Calculations on an isolated pair of neutral Br and Rh atoms (lowest electronic state found) with scalar-relativistic r2SCAN (remark: the basis may hold a barely bound electron too tightly) yield a highest occupied orbital energy (0.35 Å apart) of -0.22 eV and a highest occupied orbital energy (0.4 Å apart) of -0.98 eV.

Calculations on the reaction EtOH → C2H5O* + H* (by C-H scission; EtOH = ethanol) on bare cobalt(0001) (supercell area of 0.84 nm²) with r2SCAN+rVV10 yield a Bader charge of the reacting Co atom at the transition state of 0.08 e, a Bader charge of the reacting C atom at the transition state of -0.16 e and a Bader charge of the reacting H atom at the transition state of -0.11 e.

With DFT (r2SCAN), we obtain for manganese at the coincidence-lattice interface between the (111) face of Cu and the (110) face of W (1 solute per 1.11 nm², 10:8 surface unit cell match, twist angle 5.3°, W strain -0.3% and -2.3%) (remark: not checked against measurements; an idealized interface, with no sites tried inside the W; the conductor would break within itself first) a free-surface segregation energy from a substitutional site in bulk Cu (negative if bound) (solute on the W fracture surface) of -0.09 eV.

Calculations on one HF molecule on free-standing pristine hexagonal bilayer SiO2 (at the transition state for passing through) with HSE06-D3(BJ) on r2SCAN+rVV10 geometries yield a calculated gap between the filled and empty levels at Γ (in a periodic sheet of 84 atoms) of 7.37 eV.

With rev-vdW-DF2//r2SCAN+rVV10, we obtain for the reaction [C4H9O3P]H* + Ru(EtCp)2 → [C4H9O3P]Ru(EtCp)* + EtCpH (Ru(EtCp)2 = bis(ethylcyclopentadienyl)ruthenium) at a full inhibitor layer of butylphosphonic acid (bound by BuPO3H2 + OH* → PC4H10O3* + H2O; 4.7 per nm²), less one molecule per cell, on a-Ta2O5 (4.7 OH/nm²) (supercell area of 1.27 nm²) (remark: not checked against measurements; one patch of a glass that a learned potential made; the reference layer relaxed to a lower form; the slab has a lower form) a reaction energy (from the separated reactants to the adsorbed products) of 0.41 eV.

With ωB97M-V//r2SCAN+rVV10, we obtain for the reaction Cr* + TiCl4(g) → [1 Ti in Cr's place, with 1 Cl adsorbed]* + CrCl3(g) at a top Cr atom (originally bonded to 5 O) on bare Cr2O3(01-12) surface (cell area 1.32 nm²) (remark: not checked against measurements) a reaction energy of the conversion of -0.17 eV.

With harmonic transition-state theory on RPBE//rev-vdW-DF2, we obtain for the reaction cyclo[CCHCHCHCHCH]* → cyclo[CCCHCHCHCH]* + H* on Mo/Si-terminated tetragonal MoSi2(110) a log10 of the forward rate constant in s⁻¹ (200 °C) of 11.4, a log10 of the forward rate constant in s⁻¹ (300 °C) of 11.7, a log10 of the forward rate constant in s⁻¹ (400 °C) of 12.0 and a log10 of the backward rate constant in s⁻¹ (300 °C, per site at unit coverages) of 6.2.

Calculations on a parallel bilayer of Bi2Se3 on InSe in AbbA CaBcA stacking (site letters run upward, cations lowercase and anions uppercase, layers constrained to equal in-plane lattice constants) with rev-vdW-DF2 (remark: not checked against measurements) yield an electrostatic potential step (vacuum above minus below) of 1.4 mV, an interlayer shear mode of rigid layers of 12.4 cm-1 and an interlayer breathing mode of rigid layers of 21.6 cm-1.

With a mean-field microkinetic model on RPBE//rev-vdW-DF2 (worse than guessing on published processes), we obtain for plasma-free, thermal ALD of MnP-type RhSi on its own Si-terminated (011) face (indexed with b < a < c), dosing Rh(CH2CHCH2)3, next SiCl4 and finally H2 (doses: 10 Pa for 2 s then 100 Pa for 10 s then 100 Pa for 10 s, with 5 s purges) (remark: this model missed its lab check; growth from the precursor alone may be false; the precursor already loosens a ligand as it lands; the model has no sink for the precursor's carbon, so any that stays limits growth; no growth of RhSi; that may be false, as this functional puts deposition too far uphill; not yet steady) a net Rh growth per cycle (100 °C) of 0.052 atoms/nm² and a net Si growth per cycle (100 °C) of 0.00 atoms/nm².

Calculations on an F atom (in F5Mo; bonded to Mo; one of 3 alike) of reacted MoF6 (split into F5MoO (with O from the slab, on Ti) and F (on Ti)) on hydroxylated anatase TiO2(001) at a terminal OH coverage of 4.7 nm⁻² (θ = 0.78 nm⁻²) with r2SCAN ΔSCF on r2SCAN+rVV10 geometries (remark: not checked against measurements; the real surface's full reconstruction is left out; other products may be lower; less sure, as electrons probably drifted into a level that the hole pulls down) yield a core-level F 1s binding-energy shift (relative to F bonded to Mo in gaseous MoF6) of -1.65 eV and a final-state (screening) part of the F 1s shift (relative to F bonded to Mo in gaseous MoF6) of -1.17 eV.

Calculations on a Zn atom (bonded to 5 O; 2.58 Å from the defect) at interstitial H (charge -1; as a hydroxyl; nearest metals Zn at 2.5 Å, Zn at 2.5 Å, Zn at 2.6 Å, In at 2.6 Å and In at 2.6 Å) in indium zinc oxide (amorphous, 1 In per 1 Zn) with HSE06 on r2SCAN geometries (remark: such values missed their lab check; a learned potential made the glass; metals trap two of the electrons, and in HSE06 such forms are almost never as stable as charge +1) yield a quadrupole coupling C_Q of ⁶⁷Zn of -10.5 MHz.

With ωB97X-D3(BJ), we obtain for the gas-phase reaction Al(CH3)3 + Si(OH)(OSiH3)3 → Al(OSi(OSiH3)3)(CH3)2 + CH4 (second reactant: a molecular model of a lone silanol; surface modeled: silica) (remark: the new group bends back onto the metal, which a surface may not allow) a reaction entropy at 298 K and 1 bar of -71.6 J/(mol K) and a zero-point contribution to the reaction enthalpy of 6.8 kJ/mol.

With ωB97M-V//ωB97X-D3(BJ), we obtain for the polar dissociation of an isolated SiH3SiH molecule to Si(SiH3)⁺ and H⁻ by electron impact (remark: not checked against measurements) a thermochemical threshold energy at 0 K of 9.96 eV.

Calculations on an isolated pair of neutral Li and Cu atoms (lowest electronic state found, spin-unrestricted) with scalar-relativistic MP2 (remark: unlike r2SCAN's) yield a net number of unpaired spins (0.25 Å apart) of 0.00, a net number of unpaired spins (0.3 Å apart) of 0.00, a net number of unpaired spins (0.35 Å apart) of 0.00, a net number of unpaired spins (0.4 Å apart) of 0.00, a net number of unpaired spins (0.45 Å apart) of 0.00 and a net number of unpaired spins (0.5 Å apart) of 0.00.

Calculations on the aqueous [Ba(C3H2O4)(H2O)6] complex (distorted dodecahedral, singlet, ligand bound by 2 carboxyl O; ligand, in any protonation state: malonate) with B3LYP-D4/C-PCM with no outer waters yield a O-H bond length of the most positive H of 0.970 Å, a zero-point energy of 504.8 kJ/mol and a coordination number of Ba of 8.

Calculations on Ge-substituted AlN in the rocksalt structure (cation-site occupancy: 6.25% Ge, 2.08% compensating vacancies) (stress-free, Al44Ge3N48 SQS supercell, one configuration) with r2SCAN+rVV10 (remark: the same calculation in HSE06 missed its lab check) yield a calculated band gap (counting any defect levels) of 3.8 eV.

With DFT (r2SCAN), we obtain for Si_Hf in a stack of (010)-oriented m-HfO2 between (111)-oriented Pt electrodes (in m-HfO2, 3.2 Å from the outermost atomic plane of the electrode at interface 1, coordinated by 7 O, 9.4×10¹³ cm⁻²) (remark: one site in one model; the defect moves or rebonds away from this site; only its sign was checked against measurements) a shift of the electron barrier (positive if the effective work function rises) of -0.13 eV.

With RPBE on rescaled r2SCAN geometries, we obtain for a neutral B vacancy in TiB2 in P6/mmm (removed B referred to the pure element) (remark: not checked against measurements) a formation energy of 3.1 eV.

With TASK, we obtain for V_O near the a-HfO2/a-InGaZn4O7 interface (in the amorphous HfO2, 1.0 Å away from interface 1) (remark: one site in one model; shallow levels aren't counted; the defect moves or rebonds away from this site; a lower structure may be missing) a stable charge across the gap of amorphous InGaZn4O7 of 2 e.

With r2SCAN ΔSCF on r2SCAN+rVV10 geometries, we obtain for a surface Al atom (bonded to 5 O, and to O of the adsorbate; 1.9 Å below the adsorbate-free surface's top heavy atom) beside intact adsorbed tBuOH on a-Al2O3 (7.2 OH/nm²) (θ = 0.90 nm⁻²) (remark: one small patch, and a learned potential made the glass; the surface is metastable, as it has a lower form) a core-level Al 2p3/2 binding-energy shift (relative to the substrate's own line) of 0.79 eV, an initial-state part of the Al 2p3/2 shift (relative to the substrate's own line) of 0.66 eV and a final-state (screening) part of the Al 2p3/2 shift (relative to the substrate's own line) of 0.13 eV.

With rev-vdW-DF2, we obtain for an ordered monolayer of the thiol C6H6S (R-SH → RS* + H*, R = phenyl, H* on a surface anion) on bare (-111) surface of the monoclinic polymorph of ZrO2 (coverage 4.51 molecules nm⁻², 2 per surface cell) (remark: this kind of calculation missed its lab check; such changes were mostly too negative; protons moved, so the layer isn't quite the equation's product) a change in work function on coating (the step in the vacuum level, with no band bending) of -1.02 eV.

With a collision-limit estimate on CCSD(T)//PBE0-D3(BJ) with Lindemann falloff, we obtain for the gas-phase reaction Al(acac)I2 → Al(CH3C(O)CHC(CH2)O)I2 + H (acac: acetylacetonate) (remark: not checked against measurements) a log10 of an upper bound on the rate constant in s⁻¹ (300 °C, in 100 Pa of N2) of -19.0.

With DFT (r2SCAN), we obtain for Heusler Ni2SnTi (at the r2SCAN equilibrium geometry) (remark: the lattice has imaginary phonons at 295 K in one or more functionals) a mean Fermi velocity of 3.72 ×10⁵ m/s.

With r2SCAN-D4//ωB97X-D3(BJ), we obtain for the gas-phase oxidative addition of SiH4 to Mo(CO)5 to form MoH(SiH3)(CO)5 (remark: the same calculation in ωB97M-V missed its lab check on activation energies; a far lower saddle may exist) a transition-state enthalpy at 298 K (relative to the separated reactants, singlet path, step 2 of 2) of 28.0 kJ/mol.

Calculations on the reaction MoCl5* → MoCl4* + Cl* on Mo(110) precovered with 5.3 Cl per nm² (1.12 nm² cell) with r2SCAN+rVV10//rev-vdW-DF2 (remark: this method puts whole depositions too far uphill; the layer rearranges into a higher form than its reference, and a lower one may exist; it may split as it lands) yield a reaction energy (each species adsorbed separately) of -1.15 eV.

Calculations on Si–N bond scission by aqueous HF/HCl in the SiN_x model cluster Si(NH2)2(OH)-NHSiH3 (reactants plus 3 explicit H2O, preformed etchant complex conc. 1 M, associative mechanism, alt. to lowest path found) with PBE0-D3(BJ)/SMD//B3LYP-D4 (remark: this method missed its lab check; the vibrations don't confirm a saddle; ωB97M-V's Si-N barriers are far below those from measured etch rates) yield a Gibbs energy barrier at 25 °C (largest rise from the reactants or any minimum reached first) of 43.0 kJ/mol.

With a collision-limit estimate on CCSD(T)//PBE0-D3(BJ), we obtain for the gas-phase reaction [GaMe2(SH)]2 → 2 GaMe2(SH) (remark: not checked against measurements) a log10 of an upper bound on the high-pressure rate constant in s⁻¹ (200 °C) of 7.1, a log10 of an upper bound on the high-pressure rate constant in s⁻¹ (300 °C) of 9.3 and a log10 of an upper bound on the high-pressure rate constant in s⁻¹ (400 °C) of 10.9.

Calculations on gaseous MoI (name: molybdenum monoiodide) with binary-encounter-Bethe (BEB) theory on Hartree-Fock orbitals with an ωB97M-V threshold (remark: not checked against measurements; its ionization threshold is unsure; Hartree-Fock's electronic state may differ from DFT's) yield an electron-impact ionization rate coefficient (Maxwellian electrons, kT = 2 eV) of 1.2e-15 m³/s, an electron-impact ionization rate coefficient (Maxwellian electrons, kT = 3 eV) of 7.1e-15 m³/s, an electron-impact ionization rate coefficient (Maxwellian electrons, kT = 5 eV) of 3.3e-14 m³/s and an electron-impact ionization rate coefficient (Maxwellian electrons, kT = 10 eV) of 1.2e-13 m³/s.

Calculations on the N_Se–V_Se complex with the vacancy across the layer in free-standing monolayer 2H-MoSe2 with rev-vdW-DF2 (remark: such values missed their lab check) yield a transition level above valence band (+1/0) of 0.42 eV, a transition level below conduction band (+1/0) of 1.07 eV, a transition level relative to the vacuum level (+1/0) of -5.11 eV, a transition level above valence band (0/-1) of 1.29 eV, a transition level below conduction band (0/-1) of 0.21 eV and a transition level relative to the vacuum level (0/-1) of -4.25 eV.

Calculations on a free-standing 1.39 nm thick (110) film of Cu in Fm-3m (11 atomic layers) with PBEsol on rescaled r2SCAN geometries yield a density of states at the Fermi level of 0.281 states/(eV atom).

With B2GP-PLYP-D3(BJ)//ωB97X-D3(BJ), we obtain for the gas-phase dissociative electron attachment e⁻ + SnMe3(dmp) → SnMe3⁻ + dmp (dmp: 3-dimethylaminopropyl) (remark: not checked against measurements) a thermochemical threshold energy at 0 K of 1.36 eV.

With rev-vdW-DF2, we obtain for CHC* → CH* + C* on Co/Si-terminated CoSi(100) a C-C distance in the transition state (breaking bond) of 2.17 Å, a magnitude of the transition state's imaginary frequency (rigid slab) of 359 cm-1, a net Bader charge on the adsorbate in the transition state of -2.53 e and a zero-point correction to the forward barrier of -0.06 eV.